Computed values

| Crystal | Symmetry | Case | Theory | Remark | Result |
|---|---|---|---|---|---|
| CH₃CCHCCH₂_ads → CH₃CCHCCH_ads + H_ads on aluminum-terminated NiAl(100) | - | - | r2SCAN+rVV10//rev-vdW-DF2 | not checked against measurements | reaction energy (each species adsorbed separately) 0.10 eV |
| elementary step MoCl₄(ads) + Si(ads) → MoCl₃(ads) + SiCl(ads) on the Si-terminated (110) surface of Mo₅Si₃ | - | - | harmonic transition-state theory on r2SCAN+rVV10//rev-vdW-DF2 | the same calculation in rev-vdW-DF2 missed its lab check on barriers; the barrier may be far too high, as the path may not begin at the reactant's lowest pose; the path may not begin at the reactant's pose | log10 of the backward rate constant in s⁻¹ (300 °C, per site at unit coverages) -6.6 |
| polar orthorhombic (Pca21) HfO2 with Y on 12.5% of the cation sites and compensating vacancies on 3.12% of the O sites | - | (001) film at +2% biaxial strain, one quasi-random Hf28Y4O62 cell, uniform polarization reversal with the polar and spacer layers swapping roles | GGA-PBEsol | not checked against measurements | switching barrier 41.3 meV per formula unit; energy of the reversed state relative to the start, with the dopants left in place 29.1 meV per formula unit; spontaneous polarization (half the charge switched along c) 38.8 μC/cm² |
| MoN | Pnma, no. 62 | carbon diffusing interstitially, C on the N site with that N atom displaced, slowest direction, along [100] | PBEsol + harmonic transition-state theory on rescaled r2SCAN geometries and vibrations | not checked against measurements; a lower path may have been missed; most of the impurity would be trapped at vacancies, so a measured diffusivity would be lower; reaching this path from the most stable site may cost more | log10 of the diffusivity in m²/s (100 °C) -60.2; log10 of the diffusivity in m²/s (400 °C) -36.1; log10 of the diffusivity in m²/s (800 °C) -25.0; activation energy of diffusion (Arrhenius slope at 400 °C) 4.00 eV; log10 of the diffusion prefactor D0 in m²/s (400 °C) -6.2 |